| compound | space group | functional | result | lab value |
|---|---|---|---|---|
| OsSbSe | P21/c | r2SCAN+rVV10 | calculated density 10.84 g/cm³; energy relative to competing phases -71 meV/atom; E_coh 4.94 eV/atom | density = 10.89 g/cm³ (arsenopyrite type, 298 K, X-ray density) |
| monoclinic AsIr2Rh2Si3 | Pc, No. 7 | r²SCAN | calculated density 10.76 g/cm³; energy relative to competing phases 37 meV/atom; E_coh 5.97 eV/atom; density of states at the Fermi energy 0.20 per eV per atom | - |
| orthorhombic Rb2S4SeThZn2 | Cmcm, No. 63 | r²SCAN | calculated density 4.41 g/cm³; energy relative to competing phases 35 meV/atom; E_coh 3.98 eV/atom | - |
| tetragonal Ba2CsLiNb2O10Ti | P4/nmm, No. 129 | r²SCAN | calculated density 5.71 g/cm³; energy relative to competing phases 21 meV/atom; E_coh 6.10 eV/atom | - |
| CuZnSc2GaO6 | P21/m | r²SCAN | calculated density 4.88 g/cm³; energy relative to competing phases 26 meV/atom; E_coh 5.61 eV/atom | - |
| monoclinic AlN4NaSi2 | Pc, No. 7 | r²SCAN | calculated density 3.22 g/cm³; energy relative to competing phases 103 meV/atom; E_coh 5.36 eV/atom | - |
| monoclinic Ag2BaS3SeSi | Cm, No. 8 | r2SCAN+rVV10 | calculated density 4.94 g/cm³; energy relative to competing phases 9 meV/atom; E_coh 4.19 eV/atom | - |
| orthorhombic Ge3Ni2Zn | C222_1, No. 20 | r²SCAN | calculated density 7.75 g/cm³; energy relative to competing phases 44 meV/atom; E_coh 3.88 eV/atom; density of states at the Fermi energy 0.29 per eV per atom | - |
| orthorhombic NThZr2 | Cmmm, No. 65 | r²SCAN | calculated density 8.62 g/cm³; E_coh 6.48 eV/atom; density of states at the Fermi energy 0.572 per eV per atom | - |
| orthorhombic Al6As4S3 | Cmc2_1, No. 36 | r2SCAN+rVV10 | calculated density 3.13 g/cm³; energy relative to competing phases 29 meV/atom; E_coh 4.21 eV/atom | - |
| tetragonal SeTa3 | P4/ncc, No. 130 | r2SCAN+rVV10 | calculated density 13.41 g/cm³; energy relative to competing phases 10 meV/atom; E_coh 7.33 eV/atom; density of states at the Fermi energy 0.62 per eV per atom | - |
| tetragonal F35K17Mg9OSr | I4mm, No. 107 | r2SCAN+rVV10 | calculated density 3.02 g/cm³; E_coh 4.51 eV/atom | - |
| ScHf3Al8 | R3m | r²SCAN | calculated density 6.38 g/cm³; energy relative to competing phases 6 meV/atom; E_coh 4.83 eV/atom; density of states at the Fermi energy 0.37 per eV per atom | - |
| tetragonal Cd4CsPt4 | P4/mmm, No. 123 | r²SCAN | calculated density 11.75 g/cm³; energy relative to competing phases 116 meV/atom; E_coh 3.33 eV/atom; density of states at the Fermi energy 0.31 per eV per atom | - |
| CuIn3P2S2 | P-4m2 | r²SCAN | calculated density 4.73 g/cm³; energy relative to competing phases 15 meV/atom; E_coh 3.47 eV/atom | - |
| tetragonal B2GeTa5 | I4/mcm, No. 140 | r²SCAN | calculated density 14.64 g/cm³; energy relative to competing phases -45 meV/atom; E_coh 7.66 eV/atom; density of states at the Fermi energy 0.30 per eV per atom | - |